Compound & Theory & Energy from the start [eV] \\
\hline
Si: silicon with 4 O added and 1 Si removed, structure bcf387 & PBEsol & -1.40 \\